Computed values

* a-SiO2 (4.1 OH/nm²), reaction O-H* + RuCp2 → O-Ru(C5H5)* + CpH (RuCp2 = bis(cyclopentadienyl)ruthenium) at a full inhibitor layer of (dimethylamino)trimethylsilane (bound by SiMe3(NMe2) + H* → SiC3H9* + C2H7N; 2.8 per nm²), less one molecule per cell,, supercell area of 1.45 nm²: r2SCAN+rVV10 (remark: one patch of a glass that a learned potential made; the slab has a lower form) Bader charge of the reacting O atom at the transition state -1.45 e, Bader charge of the reacting H atom at the transition state 0.42 e, Bader charge of the reacting Ru atom at the transition state 0.78 e, Bader charge of the reacting C atom at the transition state -0.18 e